Calculated properties

OH-terminated amorphous HfO2 (6.7 OH nm⁻²), band of the bend of OH bonded to two Hf (the 4th highest in wavenumber of 5 such; one mode per cell) at the reacting site after the step O-H* + O-HfCl3* → (O)2HfCl2* + HCl (earlier: HfCl4 binds at O-H and loses Cl as HCl), cell area 1.2 nm² by rev-vdW-DF2 (remark: not checked against measurements; one small patch, and a learned potential made the glass; the product may have lower forms) -> IR band intensity per simulation cell (electric field along the surface normal) 8.5 km/mol
bare (110)-oriented Mo, band of the antisymmetric deformation of CH3 bonded to Mo and Si (the higher in wavenumber of 2 such; 2 modes per cell) at the reacting site after the step SiHMe3 → SiMe3* + H*, cell area 1.1 nm² by rev-vdW-DF2 (remark: not checked against measurements; the product may have lower forms) -> IR band intensity per simulation cell (electric field along the surface normal) 0.3 km/mol
OH-terminated amorphous SiO2 (4.1 OH nm⁻²), band of the bend of OH bonded to Hf and Si (one mode per cell) at the reacting site before the step O-H* + O-Hf(OH)3* → (O)2Hf(OH)2* + H2O (earlier: HfCl4 binds at O-H and loses Cl as HCl, then H2O replaces the grafted group's Cl with OH, releasing HCl (three times)), cell area 1.5 nm² by r²SCAN+rVV10 (remark: not checked against measurements; one small patch, and a learned potential made the glass) -> IR band intensity per simulation cell (electric field along the surface normal) 100 km/mol
β-Si3N4(0001) (NH2: 6.0 nm⁻², NH: 6.0 nm⁻²), band of the rock of CH3 bonded to N (the 3rd highest in wavenumber of 3 such; 2 modes per cell) at the reacting site after the step N-H* + Mo(NtBu)2(NMe2)2 → N-Mo(NtBu)2(NMe2)* + HNMe2, cell area 1.5 nm² by rev-vdW-DF2 (remark: not checked against measurements; the product may have lower forms) -> IR band intensity per simulation cell (electric field along the surface normal) 0.6 km/mol
H–Si(100)(2×1) with one Si–H bond per dimer atom, band of the bend of CH bonded to two C (mixed with the C-C stretch of CH bonded to two C; the 2nd highest in wavenumber of 9 such; one mode per cell) at the reacting site after the step Si-H* + SiPh(OMe)3 → Si-SiPh(OMe)2* + MeOH, cell area 1.2 nm² by r²SCAN+rVV10 (remark: not checked against measurements; the product may have lower forms) -> IR band intensity per simulation cell (electric field along the surface normal) 0.7 km/mol
bare (111)-oriented Ir, band of the C-C stretch of CH bonded to two C and Ru (mixed with the C-C stretch of CH2 bonded to two C; bend of CH bonded to two C and Ru; the higher in wavenumber of 2 such; 2 modes per cell) at the reacting site after the step Ru(EtCp)2 → C14H17Ru* + H* (Ru(EtCp)2 dissociates at a C-H bond of an ethyl's CH3), cell area 1.0 nm² by PBEsol (remark: not checked against measurements; the product may have lower forms) -> IR band intensity per simulation cell (electric field along the surface normal) 2.7 km/mol
OH-terminated amorphous InGaZnO4 (6.9 OH nm⁻²), band of the Ga-O stretch of OH bonded to Ga (one mode per cell) at the reacting site after the step O-SiH2(NHtBu)* + H2O → O-SiH2(OH)* + tBuNH2 (earlier: SiH2(NHtBu)2 binds at O-H and loses NHtBu as tBuNH2), cell area 1.2 nm² by rev-vdW-DF2 (remark: not checked against measurements; one small patch, and a learned potential made the glass; the product may have lower forms) -> IR band intensity per simulation cell (electric field along the surface normal) 6.9 km/mol
Ru(0001), with a quarter layer of O in hcp hollows (2×2), band of the C-H stretch of CH bonded to two C and Ru (8 modes per cell) at the reacting site after the step RuCp2 → C10H9Ru* + H* (RuCp2 dissociates at a C-H bond of a ring), 1.0 nm² cell by rev-vdW-DF2 (remark: not checked against measurements; the product may have lower forms) -> IR band intensity per simulation cell (electric field along the surface normal) 5.4 km/mol